Simulation summary

## cubic Cu(110)/rhombohedral BaTiO3(11-20)
r2SCAN+rVV10 results
remark: this method failed a lab check: work of separation
work of separation: 1.03 J m-2

## hexagonal WSe2(0001)/rhombohedral Ba3V2O8(0001)
r2SCAN+rVV10 results
work of separation: 0.33 J m-2
smallest cross-interface atomic separation: 3.57 Å
interfacial dipole energy: 0.40 eV

## Cu(111) on ZnTiO3(10−14) (ilmenite structure)
r2SCAN+rVV10 results
remark: this method failed a lab check: a work of adhesion's change between two substrates
work of separation: 1.08 J m-2
effective work of adhesion min(W_sep, 2γ_metal): 1.08 J m-2
wetting angle: 115 degrees

## K(110) on NbSi2(11−21) (C40 structure)
r2SCAN+rVV10 results
work of separation: 0.98 J m-2
effective work of adhesion min(W_sep, 2γ_metal): 0.26 J m-2
wetting angle: 0 degrees
vertical distance across the interface: 2.58 Å

## orthorhombic AuSn4(001)/trigonal TiS2(0001)
r2SCAN+rVV10 results
remark: this method failed a lab check: work of separation
work of separation: 0.69 J m-2

## cubic ZrRu(100)/cubic HgPo(100)
r2SCAN+rVV10 results
work of separation: 3.48 J m-2
smallest cross-interface atomic separation: 3.16 Å
Φ(ZrRu) − Φ(HgPo): -0.13 eV

## hexagonal Cr2AlC(0001)/monoclinic As2Te3(001)
r2SCAN+rVV10 results
remark: this method failed a lab check: work of separation
work of separation: 3.07 J m-2

## C2/c Nb2O5(100) on Fm-3m Mg2Sn(111)
r2SCAN+rVV10 results
work of separation: 0.93 J m-2
smallest cross-interface atomic separation: 2.00 Å
interfacial dipole energy: 1.41 eV

## rhombohedral KSmS2(10-14)/orthorhombic BaCu4S3(011)
r2SCAN+rVV10 results
work of separation: 0.80 J m-2
smallest cross-interface atomic separation: 2.27 Å
interfacial dipole energy: -0.93 eV

## monoclinic Ga2O3(100)/tetragonal ZnF2(101)
r2SCAN+rVV10 results
work of separation: 0.90 J m-2
smallest cross-interface atomic separation: 1.93 Å
interfacial dipole energy: -0.19 eV

## rhombohedral Al2O3(0001)/tetragonal LaOF(101)
r2SCAN+rVV10 results
work of separation: 1.60 J m-2
smallest cross-interface atomic separation: 1.79 Å
interfacial dipole energy: 0.63 eV

## rhombohedral YOF(0001)/cubic ZnS(111)A
r2SCAN+rVV10 results
work of separation: 0.70 J m-2
smallest cross-interface atomic separation: 2.16 Å
interfacial dipole energy: -0.34 eV